Calculated properties

Crystal; Symmetry; Theory; Result
Ta6RhPt; Pm-3; r2SCAN; "permittivity at 633 nm (ε1) 1.3; permittivity at 633 nm (ε2) 38"
YbNiB4; Pbam, no. 55; r2SCAN; "unscreened plasma energy of free electrons 2.04 eV; least unscreened plasma energy over polarisations 1.61 eV; lowest plasmon 19.56 eV; sunlight absorbed by an opaque piece 50 %; daylight through a 10 nm film 37 %; width of hyperbolic range 0.00 eV"
Sc6MgRh5; Immm, no. 71; r2SCAN; "reflectance (450 nm) 34 %; reflectance (550 nm) 41 %; reflectance (633 nm) 49 %; reflectance (650 nm) 51 %"
SrLaTi2O6; I-42m, no. 121; r2SCAN+U; "resistivity times mean free path along worst axis 30.1 ×10⁻¹⁶ Ω m²; spin polarisation of current 100 %"
Fe3Zn5; Cmmm, no. 65; r2SCAN; "interband ε2 (0.5 eV) 49; interband ε2 (0.75 eV) 35; interband ε2 (1 eV) 21; interband ε2 (1.25 eV) 19; interband ε2 (1.5 eV) 16; interband ε2 (2 eV) 12"
Ba2Au4In2Al; I4/mmm, no. 139; r2SCAN; "absorption of a small sphere in water (400 to 700 nm) 26 μm²/μm³; absorption of a small sphere in water (700 to 1350 nm) 5.0 μm²/μm³"
Ag2Mo3OSe6; P-62m, no. 189; r2SCAN; "electrons per atom (filled shells, Ag 4d) 9.8; band centre from the Fermi level (filled shells, Ag 4d) -4.60 eV; electrons per atom (filled shells, Mo 4d) 5.0; band centre from the Fermi level (filled shells, Mo 4d) -3.48 eV; electrons per atom (filled shells, O 2p) 4.8; band centre from the Fermi level (filled shells, O 2p) -2.35 eV"
KZnFeF6; Imma, no. 74; r2SCAN+U; distance to the next valence band of its spin 0.69 eV